DFT results

Q: What does HSE06 give for the (100) surface of monoclinic CsAg₃Se₂ (C2/m) (22.8 Å film)?
A: The conduction band minimum below the vacuum level is 3.35 eV.